DFT results

HSE06 ΔSCF on r2SCAN+rVV10 geometries predicts that an I atom (bonded to Ga of the surface) of reacted SiH2I2 (split into H2ISi (on As) and I (on Ga)) on bare GaAs(110) (coverage 0.74 per nm²) (remark: its lab check passed, but had no case like this; other products may be lower) has an I 3d5/2 binding energy (referenced to the vacuum level of the adsorbate-free surface, calibrated to one measured line) of 623.87 eV.
ωB97M-V//ωB97X-D3(BJ) gives the gas-phase dissociative ionization e⁻ + Ti(tBu)(OMe)3 → Ti(tBu)(OMe)2⁺ + OCH3 + 2 e⁻ (remark: not checked against measurements) an Eth (thermochemical, 0 K) of 10.38 eV.
r2SCAN+rVV10 predicts that the reaction O-Ga(NMe2)2* + H2O → O-Ga(NMe2)(OH)* + HNMe2 (co-reactant's ligand exchange; following O-H* + Ga(NMe2)3 → O-Ga(NMe2)2* + HNMe2; the grafted Ga is bonded to one O and one OH of the surface) on hydroxylated α-cristobalite SiO2(101) (single silanols, 4.9 OH/nm²) (1.63 nm² cell) (remark: charges from the smooth valence density) has a q_Bader(reacting Ga) at the TS of 1.76 e and a q_Bader(reacting N) at the TS of -1.23 e.
r2SCAN+rVV10 gives one adsorbed palladium atom on a dimerized Si(100)-(2×1) surface whose dimer atoms each carry a single chlorine atom (remark: the adatom is metastable, as it's lower once it enters or rearranges the surface) a distance to the closest Si atom at the energetically most favorable site of 2.36 angstrom, a height above the topmost atom of the clean surface at the most stable adsorption site of -2.51 angstrom, a Bader charge at the most stable site of -0.29 e and an abs(μ_spin) on the adatom (Hirshfeld, lowest site) of 0.00 Bohr magnetons.
LC-ωPBE gives a near-interface As dangling bond back-bonded to one Al, one Ga and one In in Al2O3/As-terminated In0.5Ga0.5As(001) (1.0 Å into the In0.5Ga0.5As from interface 2, the lower As-terminated (001) face of In0.5Ga0.5As against Al2O3, total charge 0, reaction: As• + H2O → As-OH + H) (remark: one path at one site in one model; the dangling bond's spin starts on another atom; a route with other bond changes is lower; the released atom ends up bonded, not free; an end point may not be fully relaxed; the climb out of an intermediate well exceeds this barrier; more than one step, with one saddle converged; HSE06 and r2SCAN have different tops; not checked against measurements) an ETS − EFS of 0.07 eV.
DFT (PBEsol) predicts that the v_N–F_N pair in cubic BN in F-43m (in the lowest form on its migration path) (remark: the pair may not be bound; a rival form or path lies close; not checked against measurements) has a lowest principal value of the force dipole tensor at defect charge q = +3, Fermi level at the top of the valence band (positive when it dilates the crystal) of 8.7 eV, a second-largest principal value of the elastic dipole tensor Pij at q = +3 with the Fermi level at the valence band edge (positive sign for expansion) of 9.4 eV and a maximum principal elastic dipole, charge +3, EF − E_VBM = 0 (positive for expansion) of 10.3 eV.
HSE06 at r2SCAN's lattice gives the point defect S_O in corundum (Al2O3) (charge 0, C2 symmetry) a mean separation of the defect's sulfur atom from 2 neighbouring aluminum atoms of 2.092 angstrom.
r2SCAN on r2SCAN+rVV10 geometries predicts that a C atom (bonded to 2 H, O and C) of intact adsorbed EtOH on OH-terminated anatase TiO2(001) (4.7 terminal OH nm⁻²) (coverage 0.78 per nm²) (remark: the real surface's full reconstruction is left out) has a C Bader charge (ground state) of 0.44 e, a final-state partial charge on C from Bader analysis, including the charge of the core hole of -0.58 e and a gain in QTAIM electron population of the adsorbate due to the core hole (exaggerates the charge transfer) of 0.13.
HSE06 ΔSCF predicts that an O atom (bonded to 2 Si at 1.60 to 1.63 Å with an angle of 137°; 2.6 Å from the defect's centre; 1.5 Å into the amorphous SiO2 from the interface) at interstitial H (charge +1; 0.3 Å into the Si from the interface) in a stack of SiO2 on Si(001) (model 2) (remark: atoms' shifts narrowly missed their lab check; one small model of the interface) has a XPS binding-energy shift of O 1s from the same atom's defect-free value of 0.95 eV.
DD-PBE0 on HSE06 geometries predicts that the point defect Cu_Si in zinc-blende SiC (3C polytype, charge -1, spin 1, about C3v symmetry, nucleus: Si with 4 C at 1.84 to 1.90 Å, 3.13 Å from the atom with the most spin, mean of 3 alike) has a Voronoi atomic spin population ρ of 0.002 electrons.
rev-vdW-DF2 gives CH3OH(a) → CH2OH(a) + H(a) on the Mo(110) surface with a preadsorbed oxygen density of 8.0 atoms/nm² (1.12 nm² cell) a C–H distance in the transition state, breaking bond of 1.52 angstrom, a modulus of the imaginary harmonic frequency of the transition structure on a rigid slab of 1013 cm^-1, a net adsorbate charge at the transition state from Bader analysis of -0.30 e and a ZPE correction to Ea,fwd of -0.17 eV.
PBE0-D3(BJ)//ωB97X-D3(BJ) gives the gas-phase reaction Hf(CH3O)(MeCp)2(CH3) + Si(O)(OSiH3)2 → Hf(OSi(CH3)(OSiH3)2)(CH3O)(MeCp)2 (second reactant: a molecular model of a silanone, which is an Si=O; surface modeled: silica) (remark: not checked against measurements) an enthalpy change of the reaction at 298 K of -394.6 kJ mol⁻¹.